Calculated properties

r2SCAN+rVV10 run on CsNiAl2Si in P4/nmm, tetragonal finished: shear modulus = 25 GPa, Young's modulus = 58 GPa